| crystal | space group | method | field gradient Vzz (S) [×10²¹ V/m²] | field gradient's asymmetry (S) | quadrupole coupling size (S) [MHz] | highest NQR line (S) [MHz] |
|---|---|---|---|---|---|---|
| BiC₂SZr₄ | P6̄m2 | r2SCAN meta-GGA | 2.06 | 0.00 | 3.46 | 1.73 |